Calculated properties

Within r²SCAN ΔSCF on r²SCAN+rVV10 geometries, a surface W atom (bonded to 10 W, and to N of the adsorbate; 0.1 Å above the adsorbate-free surface's top heavy atom; one of 4 alike) beside reacted Ta(NMe2)5 (split into C8H24N4Ta (on W) and C2H6N (on W)) on W(110) (clean surface) (coverage 0.88 per nm²) (remark: its lab check passed, but had no case like this; other products may be lower) is found to have a core-level W 4f7/2 binding energy (from the Fermi level, calibrated to one measured line) of 31.24 eV, a core-level W 4f7/2 binding-energy shift (relative to the substrate's own line) of -0.15 eV, an initial-state part of the W 4f7/2 shift (relative to the substrate's own line) of 0.04 eV and a final-state (screening) part of the W 4f7/2 shift (relative to the substrate's own line) of -0.19 eV.